First-principles data

formula & space group & theory & result \\
\hline
Sm-124 (Cu4SmBa2O8) & - & r2SCAN & V/N 13.6 Å3/atom \\
tetragonal NaSn$_{3}$Se$_{4}$ & I4/mmm & r2SCAN+rVV10 & transport spin polarization (negative if minority spins dominate) 0.00 %; rms Fermi velocity 5.25 10⁵ m/s; minimum plasma frequency over all directions 2.18 eV; resistivity scaling figure of merit ρ$_{0}$ × λ 28.3 10⁻¹⁶ Ω m²; ρλ along the best axis 22.5 10⁻¹⁶ Ω m²; (ρλ)_max (worst axis) 59.4 10⁻¹⁶ Ω m² \\
antifluorite Rb2O & Fm-3m & HSE06 & computed minimum direct band gap 3.37 eV; computed band gap including spin-orbit coupling 2.68 eV \\
rhombohedral MgMnFeTaO$_{6}$ & R3 & r2SCAN+U & G 80 GPa; Young's modulus 209 GPa \\